Calculated properties

Co2SbAsS2 (P2_1, No. 4) (ε = +3% along [001], all other strain components zero) was studied in MS1, where its E_strained − E_unstrained equals 11.23 meV/atom and its σ (uniaxial, tension positive) equals 7.802 GPa. Ti2Ru (Cmcm, No. 63) was studied in HISS, where its calculated E_g equals 0.00 eV. Within PET-OMAD-S (machine-learned potential), Y2AlSi2 (Immm, No. 71) ((001) in-plane biaxial strain of -0.5%) is found to have an E_strained − E_unstrained of 0.561 meV/atom and a direction-averaged in-plane stress σ_ip (positive for tension) of -0.911 GPa. Within r2SCAN meta-GGA, Ti4Al3 (P6/mmm) is found to have an enthalpy of formation of -0.41 eV atom⁻¹.